First-principles data

- amorphous Al₂O₃ surface at a coverage of 7.2 OH per nm², F atom (in CHF2; bonded to C; one of 2 alike) of reacted CF2 (turned into CH2F2O (with H2O from the slab, with no bond to the surface)), areal coverage of 0.90 per square nanometer: r²SCAN ΔSCF on r²SCAN+rVV10 geometries (remark: its lab check passed, but had no case like this; one small patch, and a learned potential made the glass; the surface is metastable, as it has a lower form; other products may be lower) F 1s core-electron binding energy (CEBE) from the adsorbate-free substrate's vacuum level on a scale anchored to one measured line 693.46 eV